Simulation summary

DFT (r2SCAN) predicts that Ac3Si6N11 (space group P-42_1m) has a rigidity modulus of 99 GPa and a Young's modulus of 250 GPa.
r2SCAN+rVV10 predicts that PtTe (space group R-3m) has a rigidity modulus of 24 GPa and a Young's modulus of 62 GPa.
DFT (r2SCAN) gives TiRu2Ga2 (space group I4/mmm) a rigidity modulus of 121 GPa and a Young's modulus of 303 GPa.
r2SCAN+rVV10 gives SrHf4N6 (space group Cmcm) a rigidity modulus of 121 GPa and a Young's modulus of 301 GPa.
DFT (r2SCAN) predicts that In2Cr3O12 (space group P213) has a rigidity modulus of 24 GPa and a Young's modulus of 60 GPa.
r2SCAN+D4 gives LiC32O4N2H33 (space group P1) a rigidity modulus of 5 GPa and a Young's modulus of 14 GPa.
DFT (r2SCAN) predicts that RbNb5O13 (space group P2/c) has a rigidity modulus of 46 GPa and a Young's modulus of 118 GPa.
DFT (PBEsol) predicts that HfN (space group P63/mmc) has a rigidity modulus of 177 GPa and a Young's modulus of 437 GPa. Experimentally, HfN (cubic, Fm-3m) has a shear modulus of 202 GPa. Experimentally, HfN (rock salt, Fm-3m) has a Young's modulus of 498 GPa (orientation average from single-crystal elastic constants).
r2SCAN+rVV10 predicts that GaTe (space group R-3m) has a rigidity modulus of 17 GPa and a Young's modulus of 43 GPa.
r2SCAN+rVV10 gives lithium tellurate (Li2TeO4) (space group Pbcn) a rigidity modulus of 57 GPa and a Young's modulus of 141 GPa.
DFT (r2SCAN) predicts that Na6Zr14N21 (space group P-3) has a rigidity modulus of 76 GPa and a Young's modulus of 191 GPa.
DFT (PBEsol) predicts that antiperovskite Ca3AuN has a rigidity modulus of 34 GPa and a Young's modulus of 86 GPa.